Relaxed structures from a DFT study of CH3O adsorbed on Ir(111) precovered with 2.5 Me-amd per nm²

They can include metastable forms and reference structures, such as a clean host or a free molecule. Learned potentials proposed many of the starting structures, and made any amorphous part.

A slab (C17H39Ir150N8O), relaxed in rev-vdW-DF2 with the first 100 atoms held:
215
Lattice="13.643 0 0 -6.8215 11.8152 0 0 0 30" pbc="T T F"
Ir 1.364 0.788 6
Ir 4.093 0.788 6
Ir 6.821 0.788 6
Ir 9.55 0.788 6
Ir 12.279 0.788 6
Ir 0 3.151 6
Ir 2.729 3.151 6
Ir 5.457 3.151 6
Ir 8.186 3.151 6
Ir 10.914 3.151 6
Ir -1.364 5.514 6
Ir 1.364 5.514 6
Ir 4.093 5.514 6
Ir 6.822 5.514 6
Ir 9.55 5.514 6
Ir -2.729 7.877 6
Ir 0 7.877 6
Ir 2.729 7.877 6
Ir 5.457 7.877 6
Ir 8.186 7.877 6
Ir -4.093 10.24 6
Ir -1.364 10.24 6
Ir 1.364 10.24 6
Ir 4.093 10.24 6
Ir 6.822 10.24 6
Ir 0 0 8.228
Ir 2.729 0 8.228
Ir 5.457 0 8.228
Ir 8.186 0 8.228
Ir 10.914 0 8.228
Ir -1.364 2.363 8.228
Ir 1.364 2.363 8.228
Ir 4.093 2.363 8.228
Ir 6.822 2.363 8.228
Ir 9.55 2.363 8.228
Ir -2.729 4.726 8.228
Ir 0 4.726 8.228
Ir 2.729 4.726 8.228
Ir 5.457 4.726 8.228
Ir 8.186 4.726 8.228
Ir -4.093 7.089 8.228
Ir -1.364 7.089 8.228
Ir 1.364 7.089 8.228
Ir 4.093 7.089 8.228
Ir 6.821 7.089 8.228
Ir -5.457 9.452 8.228
Ir -2.729 9.452 8.228
Ir 0 9.452 8.228
Ir 2.729 9.452 8.228
Ir 5.457 9.452 8.228
Ir 0 1.575 10.456
Ir 2.729 1.575 10.456
Ir 5.457 1.575 10.456
Ir 8.186 1.575 10.456
Ir 10.914 1.575 10.456
Ir -1.364 3.938 10.456
Ir 1.364 3.938 10.456
Ir 4.093 3.938 10.456
Ir 6.822 3.938 10.456
Ir 9.55 3.938 10.456
Ir -2.729 6.301 10.456
Ir 0 6.301 10.456
Ir 2.729 6.301 10.456
Ir 5.457 6.301 10.456
Ir 8.186 6.301 10.456
Ir -4.093 8.665 10.456
Ir -1.364 8.665 10.456
Ir 1.364 8.665 10.456
Ir 4.093 8.665 10.456
Ir 6.821 8.665 10.456
Ir -5.457 11.027 10.456
Ir -2.729 11.027 10.456
Ir 0 11.027 10.456
Ir 2.729 11.027 10.456
Ir 5.457 11.027 10.456
Ir 1.364 0.788 12.684
Ir 4.093 0.788 12.684
Ir 6.821 0.788 12.684
Ir 9.55 0.788 12.684
Ir 12.279 0.788 12.684
Ir 0 3.151 12.684
Ir 2.729 3.151 12.684
Ir 5.457 3.151 12.684
Ir 8.186 3.151 12.684
Ir 10.914 3.151 12.684
Ir -1.364 5.514 12.684
Ir 1.364 5.514 12.684
Ir 4.093 5.514 12.684
Ir 6.822 5.514 12.684
Ir 9.55 5.514 12.684
Ir -2.729 7.877 12.684
Ir 0 7.877 12.684
Ir 2.729 7.877 12.684
Ir 5.457 7.877 12.684
Ir 8.186 7.877 12.684
Ir -4.093 10.24 12.684
Ir -1.364 10.24 12.684
Ir 1.364 10.24 12.684
Ir 4.093 10.24 12.684
Ir 6.822 10.24 12.684
Ir 1.363 2.38 14.914
Ir 4.093 2.362 14.882
Ir 6.826 2.38 14.911
Ir 9.547 2.378 14.911
Ir 12.28 2.355 14.881
Ir -0.001 4.727 14.908
Ir 2.713 4.718 14.91
Ir 5.473 4.72 14.914
Ir 8.189 4.723 14.906
Ir 10.898 4.715 14.908
Ir -4.084 7.106 14.908
Ir -1.351 7.082 14.91
Ir 1.349 7.076 14.907
Ir 4.094 7.103 14.913
Ir 6.822 7.087 14.884
Ir -5.434 9.445 14.918
Ir 2.748 9.44 14.908
Ir -2.735 9.467 14.935
Ir 0.001 9.473 14.908
Ir 5.46 9.453 14.907
Ir -4.077 11.807 14.916
Ir -1.36 11.814 14.909
Ir 1.348 11.808 14.91
Ir 4.109 11.803 14.91
Ir 6.811 11.799 14.916
Ir -1.386 3.906 17.048
Ir 2.754 6.307 17.05
Ir -1.358 8.633 17.043
Ir 1.364 8.661 17.047
Ir 2.712 11.045 17.045
Ir 8.185 1.548 17.058
Ir 0 1.578 17.064
Ir 2.73 1.583 17.058
Ir 5.447 1.607 17.052
Ir 10.912 1.576 17.061
Ir 4.089 3.938 17.056
Ir -2.726 6.288 17.052
Ir 5.467 6.306 17.066
Ir 8.172 6.318 17.052
Ir 6.835 8.647 17.057
Ir -5.463 11.04 17.062
Ir 1.363 3.95 17.21
Ir 6.818 3.936 17.199
Ir 9.541 3.927 17.198
Ir 0.003 6.302 17.186
Ir -4.114 8.636 17.193
Ir 4.093 8.669 17.197
Ir -2.725 11.046 17.194
Ir -0.004 11.016 17.191
Ir 5.445 11.033 17.204
N 9.361 3.974 19.248
N 0.08 6.179 19.239
O -3.946 8.495 19.198
N 4.178 8.82 19.249
N -0.182 11.025 19.241
N -2.523 11.126 19.241
N 7.02 3.893 19.252
N 1.233 4.142 19.262
N 5.34 10.855 19.258
H 12.814 1.015 19.436
H 5.003 3.387 19.429
H 11.427 3.706 19.422
H 2.82 7.24 19.421
H -0.475 8.19 19.4
H 1.835 10.511 19.429
H -4.595 10.927 19.426
H 2.567 2.553 19.453
H 8.411 6.896 19.599
H 7.693 8.516 19.803
C 8.189 4.025 19.891
C 0.571 5.122 19.892
C 8.643 7.942 19.923
C 4.838 9.79 19.894
C -1.349 11.182 19.879
C 10.585 4.053 20.042
C -0.516 7.272 20.008
C 3.572 7.752 20.041
C 1.046 10.985 20.032
C -3.74 11.238 20.044
C 12.72 0.12 20.069
C 1.847 3.098 20.079
C 5.802 3.812 20.054
H -1.584 7.091 20.231
H 8.222 0.188 20.288
H -2.839 5.096 20.343
H 4.32 6.992 20.341
H 2.906 0.467 20.36
H 1.102 2.362 20.438
H 5.461 4.813 20.384
H -6.734 11.687 20.445
H 12.066 0.374 20.921
H 5.93 3.159 20.934
H 10.539 3.412 20.939
H 2.39 3.516 20.944
H 0.036 7.467 20.944
H 3.064 8.143 20.939
H -3.709 10.581 20.927
H 8.925 7.928 20.998
H 0.923 10.393 20.955
C 8.184 4.26 21.388
C 0.357 5.013 21.388
C 5.035 9.668 21.391
C -1.339 11.459 21.368
H 4.639 0.284 21.649
H 6.405 0.154 21.666
H 0.268 3.964 21.692
H 7.267 4.768 21.701
H 9.031 4.888 21.684
H -0.56 5.529 21.69
H 5.129 8.616 21.683
H 5.945 10.186 21.71
H 8.255 3.312 21.948
H 1.195 5.455 21.955
H 4.187 10.098 21.95
H -1.417 10.528 21.954

A slab (C17H39Ir150N8O), relaxed in rev-vdW-DF2 with the first 100 atoms held:
215
Lattice="13.643 0 0 -6.8215 11.8152 0 0 0 30" pbc="T T F"
Ir 1.364 0.788 6
Ir 4.093 0.788 6
Ir 6.821 0.788 6
Ir 9.55 0.788 6
Ir 12.279 0.788 6
Ir 0 3.151 6
Ir 2.729 3.151 6
Ir 5.457 3.151 6
Ir 8.186 3.151 6
Ir 10.914 3.151 6
Ir -1.364 5.514 6
Ir 1.364 5.514 6
Ir 4.093 5.514 6
Ir 6.822 5.514 6
Ir 9.55 5.514 6
Ir -2.729 7.877 6
Ir 0 7.877 6
Ir 2.729 7.877 6
Ir 5.457 7.877 6
Ir 8.186 7.877 6
Ir -4.093 10.24 6
Ir -1.364 10.24 6
Ir 1.364 10.24 6
Ir 4.093 10.24 6
Ir 6.822 10.24 6
Ir 0 0 8.228
Ir 2.729 0 8.228
Ir 5.457 0 8.228
Ir 8.186 0 8.228
Ir 10.914 0 8.228
Ir -1.364 2.363 8.228
Ir 1.364 2.363 8.228
Ir 4.093 2.363 8.228
Ir 6.822 2.363 8.228
Ir 9.55 2.363 8.228
Ir -2.729 4.726 8.228
Ir 0 4.726 8.228
Ir 2.729 4.726 8.228
Ir 5.457 4.726 8.228
Ir 8.186 4.726 8.228
Ir -4.093 7.089 8.228
Ir -1.364 7.089 8.228
Ir 1.364 7.089 8.228
Ir 4.093 7.089 8.228
Ir 6.821 7.089 8.228
Ir -5.457 9.452 8.228
Ir -2.729 9.452 8.228
Ir 0 9.452 8.228
Ir 2.729 9.452 8.228
Ir 5.457 9.452 8.228
Ir 0 1.575 10.456
Ir 2.729 1.575 10.456
Ir 5.457 1.575 10.456
Ir 8.186 1.575 10.456
Ir 10.914 1.575 10.456
Ir -1.364 3.938 10.456
Ir 1.364 3.938 10.456
Ir 4.093 3.938 10.456
Ir 6.822 3.938 10.456
Ir 9.55 3.938 10.456
Ir -2.729 6.301 10.456
Ir 0 6.301 10.456
Ir 2.729 6.301 10.456
Ir 5.457 6.301 10.456
Ir 8.186 6.301 10.456
Ir -4.093 8.665 10.456
Ir -1.364 8.665 10.456
Ir 1.364 8.665 10.456
Ir 4.093 8.665 10.456
Ir 6.821 8.665 10.456
Ir -5.457 11.027 10.456
Ir -2.729 11.027 10.456
Ir 0 11.027 10.456
Ir 2.729 11.027 10.456
Ir 5.457 11.027 10.456
Ir 1.364 0.788 12.684
Ir 4.093 0.788 12.684
Ir 6.821 0.788 12.684
Ir 9.55 0.788 12.684
Ir 12.279 0.788 12.684
Ir 0 3.151 12.684
Ir 2.729 3.151 12.684
Ir 5.457 3.151 12.684
Ir 8.186 3.151 12.684
Ir 10.914 3.151 12.684
Ir -1.364 5.514 12.684
Ir 1.364 5.514 12.684
Ir 4.093 5.514 12.684
Ir 6.822 5.514 12.684
Ir 9.55 5.514 12.684
Ir -2.729 7.877 12.684
Ir 0 7.877 12.684
Ir 2.729 7.877 12.684
Ir 5.457 7.877 12.684
Ir 8.186 7.877 12.684
Ir -4.093 10.24 12.684
Ir -1.364 10.24 12.684
Ir 1.364 10.24 12.684
Ir 4.093 10.24 12.684
Ir 6.822 10.24 12.684
Ir 6.81 2.348 14.913
Ir -1.363 2.361 14.876
Ir 1.373 2.382 14.911
Ir 4.108 2.35 14.914
Ir 9.551 2.378 14.914
Ir -2.729 4.731 14.903
Ir 0.019 4.721 14.909
Ir 2.727 4.726 14.905
Ir 5.459 4.725 14.876
Ir 8.208 4.714 14.906
Ir -1.376 7.081 14.911
Ir 1.38 7.081 14.91
Ir 4.081 7.077 14.911
Ir 6.824 7.092 14.883
Ir -2.741 9.441 14.908
Ir -0.005 9.47 14.912
Ir 2.73 9.453 14.884
Ir 5.463 9.472 14.909
Ir -6.818 11.812 14.905
Ir -4.106 11.806 14.915
Ir -1.366 11.813 14.908
Ir 1.349 11.807 14.911
Ir 4.109 11.808 14.915
Ir -4.074 7.095 14.951
Ir -5.443 9.462 14.952
Ir -0.006 1.605 17.047
Ir -1.349 3.911 17.045
Ir 4.121 3.935 17.047
Ir -0.008 6.323 17.046
Ir -2.742 11.018 17.049
Ir 2.731 1.586 17.06
Ir 8.217 1.575 17.052
Ir 10.924 1.582 17.065
Ir 6.808 3.949 17.054
Ir 5.465 6.286 17.067
Ir 8.13 6.29 17.058
Ir 6.781 8.617 17.059
Ir -1.355 8.672 17.058
Ir 1.363 8.667 17.058
Ir 4.085 8.672 17.057
Ir 2.726 11.023 17.058
Ir 5.461 1.576 17.195
Ir 9.548 3.936 17.193
Ir 1.36 3.952 17.197
Ir -2.716 6.278 17.184
Ir 2.721 6.306 17.196
Ir -4.124 8.643 17.187
Ir 0.003 11.035 17.209
Ir 5.453 11.029 17.198
Ir -5.471 11.05 17.186
N 9.65 4.107 19.24
N -2.65 6.023 19.226
N 2.687 6.117 19.247
O -4.125 8.61 19.191
N -5.635 11.172 19.234
N 5.574 1.438 19.252
N 1.421 4.146 19.253
N 5.669 11.041 19.25
N -0.131 11.193 19.264
H -0.067 2.688 19.434
H 5.005 3.443 19.418
H -1.778 7.904 19.441
H 3.503 8.03 19.426
H 1.112 9.52 19.435
H 3.643 10.572 19.443
H -3.56 10.97 19.407
H 8.089 2.737 19.451
H 8.367 6.908 19.589
H 7.48 8.457 19.637
C 6.056 0.369 19.899
C 10.44 4.988 19.867
C 2.137 5.081 19.89
C 8.471 7.989 19.862
C 6.838 11.216 19.881
C 5.026 2.538 20.044
C 8.931 3.122 20.044
C -1.822 6.953 19.989
C 3.399 7.12 20.035
C -4.405 11.337 20.007
C 0.703 3.163 20.061
H -0.786 6.572 20.091
C 0.458 10.129 20.077
C 4.453 10.99 20.058
H 2.602 0.59 20.231
H 9.573 2.256 20.3
H 4.423 6.787 20.293
H 10.95 0.186 20.372
H 3.986 2.335 20.363
H 1.374 2.362 20.423
H -0.312 9.455 20.495
H 5.644 2.756 20.931
H 0.198 3.628 20.925
H 4.575 10.351 20.95
H 1.069 10.536 20.902
H -4.418 10.754 20.941
H 8.524 3.566 20.968
H -2.246 7.166 20.983
H 2.852 7.386 20.956
H 8.661 8.062 20.956
C 10.738 4.789 21.338
C 5.864 0.268 21.398
C 2.351 4.956 21.385
C 6.825 11.485 21.372
H 10.639 3.735 21.618
H -1.879 5.102 21.566
H 12.745 0.223 21.659
H 0.872 0.263 21.675
H 4.972 0.816 21.72
H 2.256 3.917 21.714
H 3.355 5.304 21.658
H -1.079 11.038 21.703
H 6.729 0.677 21.948
H 6.841 10.545 21.949
H 10.059 5.378 21.977
H 1.624 5.559 21.954

A slab (C17H39Ir150N8O), relaxed in rev-vdW-DF2 with the first 100 atoms held:
215
Lattice="13.643 0 0 -6.8215 11.8152 0 0 0 30" pbc="T T F"
Ir 1.364 0.788 6
Ir 4.093 0.788 6
Ir 6.821 0.788 6
Ir 9.55 0.788 6
Ir 12.279 0.788 6
Ir 0 3.151 6
Ir 2.729 3.151 6
Ir 5.457 3.151 6
Ir 8.186 3.151 6
Ir 10.914 3.151 6
Ir -1.364 5.514 6
Ir 1.364 5.514 6
Ir 4.093 5.514 6
Ir 6.822 5.514 6
Ir 9.55 5.514 6
Ir -2.729 7.877 6
Ir 0 7.877 6
Ir 2.729 7.877 6
Ir 5.457 7.877 6
Ir 8.186 7.877 6
Ir -4.093 10.24 6
Ir -1.364 10.24 6
Ir 1.364 10.24 6
Ir 4.093 10.24 6
Ir 6.822 10.24 6
Ir 0 0 8.228
Ir 2.729 0 8.228
Ir 5.457 0 8.228
Ir 8.186 0 8.228
Ir 10.914 0 8.228
Ir -1.364 2.363 8.228
Ir 1.364 2.363 8.228
Ir 4.093 2.363 8.228
Ir 6.822 2.363 8.228
Ir 9.55 2.363 8.228
Ir -2.729 4.726 8.228
Ir 0 4.726 8.228
Ir 2.729 4.726 8.228
Ir 5.457 4.726 8.228
Ir 8.186 4.726 8.228
Ir -4.093 7.089 8.228
Ir -1.364 7.089 8.228
Ir 1.364 7.089 8.228
Ir 4.093 7.089 8.228
Ir 6.821 7.089 8.228
Ir -5.457 9.452 8.228
Ir -2.729 9.452 8.228
Ir 0 9.452 8.228
Ir 2.729 9.452 8.228
Ir 5.457 9.452 8.228
Ir 0 1.575 10.456
Ir 2.729 1.575 10.456
Ir 5.457 1.575 10.456
Ir 8.186 1.575 10.456
Ir 10.914 1.575 10.456
Ir -1.364 3.938 10.456
Ir 1.364 3.938 10.456
Ir 4.093 3.938 10.456
Ir 6.822 3.938 10.456
Ir 9.55 3.938 10.456
Ir -2.729 6.301 10.456
Ir 0 6.301 10.456
Ir 2.729 6.301 10.456
Ir 5.457 6.301 10.456
Ir 8.186 6.301 10.456
Ir -4.093 8.665 10.456
Ir -1.364 8.665 10.456
Ir 1.364 8.665 10.456
Ir 4.093 8.665 10.456
Ir 6.821 8.665 10.456
Ir -5.457 11.027 10.456
Ir -2.729 11.027 10.456
Ir 0 11.027 10.456
Ir 2.729 11.027 10.456
Ir 5.457 11.027 10.456
Ir 1.364 0.788 12.684
Ir 4.093 0.788 12.684
Ir 6.821 0.788 12.684
Ir 9.55 0.788 12.684
Ir 12.279 0.788 12.684
Ir 0 3.151 12.684
Ir 2.729 3.151 12.684
Ir 5.457 3.151 12.684
Ir 8.186 3.151 12.684
Ir 10.914 3.151 12.684
Ir -1.364 5.514 12.684
Ir 1.364 5.514 12.684
Ir 4.093 5.514 12.684
Ir 6.822 5.514 12.684
Ir 9.55 5.514 12.684
Ir -2.729 7.877 12.684
Ir 0 7.877 12.684
Ir 2.729 7.877 12.684
Ir 5.457 7.877 12.684
Ir 8.186 7.877 12.684
Ir -4.093 10.24 12.684
Ir -1.364 10.24 12.684
Ir 1.364 10.24 12.684
Ir 4.093 10.24 12.684
Ir 6.822 10.24 12.684
Ir 5.453 0.012 14.911
Ir 10.923 0.015 14.915
Ir 1.366 2.361 14.881
Ir 4.098 2.357 14.908
Ir 6.807 2.359 14.913
Ir 9.565 2.361 14.914
Ir 12.274 2.359 14.907
Ir -0.015 4.711 14.917
Ir 2.748 4.714 14.917
Ir 8.187 4.729 14.874
Ir -4.089 7.113 14.911
Ir -1.364 7.083 14.883
Ir 1.368 7.098 14.907
Ir 4.094 7.1 14.912
Ir 6.819 7.09 14.874
Ir -2.744 9.447 14.912
Ir 0.015 9.437 14.909
Ir 2.732 9.444 14.904
Ir 5.439 9.446 14.915
Ir -5.457 9.456 14.908
Ir -6.81 11.804 14.916
Ir -4.102 11.801 14.913
Ir 1.366 11.812 14.875
Ir 5.465 4.698 14.959
Ir 10.909 4.699 14.962
Ir 8.18 1.505 17.028
Ir 2.711 6.273 17.05
Ir 8.175 6.356 17.049
Ir 2.725 11.041 17.048
Ir 0.024 1.573 17.052
Ir 2.702 1.568 17.055
Ir 1.366 3.921 17.069
Ir 6.856 3.981 17.104
Ir 9.517 3.99 17.103
Ir -2.721 6.318 17.063
Ir -0.001 6.304 17.06
Ir 5.47 6.315 17.063
Ir -1.366 8.657 17.058
Ir 6.797 8.65 17.052
Ir -2.698 11.036 17.06
Ir 0.007 11.016 17.054
Ir 5.453 11.028 17.066
Ir 5.463 1.573 17.195
Ir 10.908 1.576 17.196
Ir -1.369 3.936 17.202
Ir 4.094 3.936 17.191
Ir -4.08 8.684 17.212
Ir 1.365 8.653 17.204
Ir 4.086 8.653 17.199
Ir -5.455 11.029 17.192
O 8.169 3.652 18.812
N 5.333 1.729 19.244
N 10.971 1.75 19.249
N 4.202 3.779 19.243
N -1.446 3.748 19.255
N 1.567 8.663 19.261
N 3.91 8.662 19.257
N -4.193 8.859 19.266
N -5.358 10.893 19.251
H 9.546 0.228 19.409
H 0.779 1.048 19.4
H -0.65 5.67 19.433
H 3.632 5.779 19.433
H -2.913 7.214 19.431
H -0.491 8.345 19.423
H 5.961 8.287 19.421
H 6.689 0.157 19.453
H 8.045 5.577 19.627
C 4.664 2.697 19.88
C 11.654 2.703 19.893
C 8.127 4.516 19.936
C 2.74 8.743 19.901
C -4.835 9.848 19.901
C 0.879 0.159 20.041
C 5.893 0.639 20.039
C 10.279 0.741 20.05
C 3.634 4.862 20.041
C -0.793 4.777 20.06
C -3.536 7.841 20.085
C 0.348 8.643 20.068
C 5.137 8.652 20.052
H 2.583 4.655 20.323
H -1.688 11.677 20.257
H 0.211 4.456 20.399
H 5.411 9.67 20.392
H 6.686 11.715 20.403
H 4.154 11.785 20.431
H 9.052 4.383 20.528
H 0.105 9.642 20.477
H 7.247 4.255 20.554
H 9.379 7.173 20.581
H 1.515 0.435 20.9
H 9.732 1.193 20.896
H -1.4 5.064 20.936
H 0.417 7.919 20.899
H 5.059 7.983 20.926
H -2.882 8.293 20.853
H 6.335 1.002 20.983
H 4.228 5.057 20.951
C 4.386 2.543 21.362
C 11.841 2.591 21.392
C 2.738 8.942 21.403
C -4.975 9.775 21.408
H 4.258 1.485 21.619
H 3.466 3.069 21.64
H 11.78 1.548 21.721
H -0.82 2.98 21.688
H -5.028 8.735 21.747
H 1.866 9.527 21.718
H 3.636 9.476 21.731
H -5.884 10.284 21.745
H 11.076 3.163 21.944
H 2.704 7.978 21.939
H -4.116 10.247 21.916
H 5.205 2.942 21.983

A slab (C17H39Ir150N8O), relaxed in rev-vdW-DF2 with the first 100 atoms held:
215
Lattice="13.643 0 0 -6.8215 11.8152 0 0 0 30" pbc="T T F"
Ir 1.364 0.788 6
Ir 4.093 0.788 6
Ir 6.821 0.788 6
Ir 9.55 0.788 6
Ir 12.279 0.788 6
Ir 0 3.151 6
Ir 2.729 3.151 6
Ir 5.457 3.151 6
Ir 8.186 3.151 6
Ir 10.914 3.151 6
Ir -1.364 5.514 6
Ir 1.364 5.514 6
Ir 4.093 5.514 6
Ir 6.822 5.514 6
Ir 9.55 5.514 6
Ir -2.729 7.877 6
Ir 0 7.877 6
Ir 2.729 7.877 6
Ir 5.457 7.877 6
Ir 8.186 7.877 6
Ir -4.093 10.24 6
Ir -1.364 10.24 6
Ir 1.364 10.24 6
Ir 4.093 10.24 6
Ir 6.822 10.24 6
Ir 0 0 8.228
Ir 2.729 0 8.228
Ir 5.457 0 8.228
Ir 8.186 0 8.228
Ir 10.914 0 8.228
Ir -1.364 2.363 8.228
Ir 1.364 2.363 8.228
Ir 4.093 2.363 8.228
Ir 6.822 2.363 8.228
Ir 9.55 2.363 8.228
Ir -2.729 4.726 8.228
Ir 0 4.726 8.228
Ir 2.729 4.726 8.228
Ir 5.457 4.726 8.228
Ir 8.186 4.726 8.228
Ir -4.093 7.089 8.228
Ir -1.364 7.089 8.228
Ir 1.364 7.089 8.228
Ir 4.093 7.089 8.228
Ir 6.821 7.089 8.228
Ir -5.457 9.452 8.228
Ir -2.729 9.452 8.228
Ir 0 9.452 8.228
Ir 2.729 9.452 8.228
Ir 5.457 9.452 8.228
Ir 0 1.575 10.456
Ir 2.729 1.575 10.456
Ir 5.457 1.575 10.456
Ir 8.186 1.575 10.456
Ir 10.914 1.575 10.456
Ir -1.364 3.938 10.456
Ir 1.364 3.938 10.456
Ir 4.093 3.938 10.456
Ir 6.822 3.938 10.456
Ir 9.55 3.938 10.456
Ir -2.729 6.301 10.456
Ir 0 6.301 10.456
Ir 2.729 6.301 10.456
Ir 5.457 6.301 10.456
Ir 8.186 6.301 10.456
Ir -4.093 8.665 10.456
Ir -1.364 8.665 10.456
Ir 1.364 8.665 10.456
Ir 4.093 8.665 10.456
Ir 6.821 8.665 10.456
Ir -5.457 11.027 10.456
Ir -2.729 11.027 10.456
Ir 0 11.027 10.456
Ir 2.729 11.027 10.456
Ir 5.457 11.027 10.456
Ir 1.364 0.788 12.684
Ir 4.093 0.788 12.684
Ir 6.821 0.788 12.684
Ir 9.55 0.788 12.684
Ir 12.279 0.788 12.684
Ir 0 3.151 12.684
Ir 2.729 3.151 12.684
Ir 5.457 3.151 12.684
Ir 8.186 3.151 12.684
Ir 10.914 3.151 12.684
Ir -1.364 5.514 12.684
Ir 1.364 5.514 12.684
Ir 4.093 5.514 12.684
Ir 6.822 5.514 12.684
Ir 9.55 5.514 12.684
Ir -2.729 7.877 12.684
Ir 0 7.877 12.684
Ir 2.729 7.877 12.684
Ir 5.457 7.877 12.684
Ir 8.186 7.877 12.684
Ir -4.093 10.24 12.684
Ir -1.364 10.24 12.684
Ir 1.364 10.24 12.684
Ir 4.093 10.24 12.684
Ir 6.822 10.24 12.684
Ir 5.453 0 14.9
Ir 8.191 0.022 14.914
Ir -1.362 2.359 14.874
Ir 1.365 2.378 14.907
Ir 4.093 2.385 14.907
Ir 6.841 2.358 14.911
Ir 9.547 2.359 14.905
Ir 0.001 4.728 14.917
Ir 5.442 4.718 14.904
Ir 8.202 4.718 14.909
Ir 10.901 4.715 14.913
Ir -4.085 7.093 14.879
Ir -1.344 7.074 14.913
Ir 4.08 7.078 14.905
Ir 6.823 7.109 14.904
Ir 0.004 9.447 14.88
Ir 2.73 9.448 14.877
Ir 8.172 9.444 14.918
Ir -2.726 9.475 14.914
Ir 5.462 9.45 14.906
Ir -4.077 11.811 14.912
Ir 4.105 11.802 14.915
Ir 6.812 11.803 14.907
Ir 2.712 4.716 14.966
Ir 1.368 7.061 14.958
Ir 5.45 1.578 17.042
Ir 10.935 1.566 17.048
Ir 6.807 3.962 17.049
Ir 5.498 6.322 17.043
Ir 4.07 8.673 17.045
Ir -0.018 1.572 17.054
Ir 2.728 1.571 17.052
Ir -1.403 3.902 17.05
Ir -2.74 6.314 17.057
Ir 8.2 6.306 17.054
Ir -4.08 8.648 17.064
Ir -1.365 8.672 17.058
Ir 1.359 8.697 17.066
Ir 0.008 11.005 17.056
Ir 2.718 11.009 17.066
Ir -5.438 11.056 17.057
Ir 8.168 1.569 17.189
Ir 1.306 3.919 17.197
Ir 4.109 3.949 17.186
Ir 9.53 3.93 17.202
Ir -0.016 6.302 17.191
Ir 2.786 6.324 17.193
Ir 6.836 8.677 17.197
Ir -2.742 11.025 17.203
Ir 5.463 11.024 17.193
N 8.238 1.713 19.241
N 1.024 3.999 19.239
N 4.146 4.148 19.233
N -0.019 6.098 19.246
N 3.119 6.253 19.239
N 5.552 10.856 19.249
O -2.638 11.149 19.211
N 9.451 3.716 19.251
N 6.722 8.826 19.251
H 6.726 0.27 19.443
H 11.633 0.987 19.427
H 2.172 2.26 19.446
H 8.09 7.256 19.416
H 4.681 2.137 19.485
H 10.175 5.66 19.461
H 1.981 7.992 19.466
H -0.549 8.113 19.452
H -4.662 10.97 19.71
H -3.72 9.452 19.774
C 8.94 2.652 19.884
C 0.383 4.987 19.875
C 3.8 5.28 19.858
C 6.065 9.8 19.892
C 11.719 0.078 20.042
C 7.567 0.674 20.025
C 1.408 2.817 20.008
C 4.814 3.1 20.003
C -0.607 7.182 20.035
C 2.768 7.447 20.005
C 7.349 7.77 20.045
C -3.657 10.55 19.958
H 0.549 2.131 20.147
H 5.902 3.288 20.078
C 10.125 4.734 20.051
H 3.628 8.139 20.098
H -1.677 7.002 20.247
H 1.424 11.643 20.244
H -2.479 4.436 20.285
H 3.872 11.593 20.33
H 6.615 7.009 20.369
H 12.295 0.333 20.948
H 7.878 8.174 20.925
H 7.156 1.071 20.967
H 4.386 2.995 21.014
H 1.83 3.078 20.993
H 9.585 4.953 20.988
H 2.386 7.197 21.01
H -0.069 7.346 20.983
H -3.447 10.726 21.033
C 4.234 5.468 21.298
C 9.192 2.5 21.371
C 0.086 4.818 21.352
C 5.879 9.703 21.393
H 5.218 5.011 21.46
H 10.185 2.884 21.632
H -0.21 3.782 21.566
H 4.312 6.529 21.555
H 9.15 1.448 21.67
H -0.727 5.473 21.678
H 5.929 8.665 21.734
H 4.903 10.107 21.689
H 6.655 10.272 21.932
H 8.451 3.052 21.974
H 0.97 5.042 21.973
H 3.531 4.999 22.007
